Simulation summary

## gaseous NiCl2(AsH3)⁺, doublet, cation of: (arsine)dichloronickel
ωB97X-D3(BJ) results
shortest Ni-Cl distance (center to ligand): 2.036 Å
longest Ni-Cl distance (center to ligand): 2.054 Å
Ni-As distance: 2.240 Å
smallest As-Ni-Cl angle: 84 degrees
largest As-Ni-Cl angle: 93 degrees
Cl-Ni-Cl angle: 177 degrees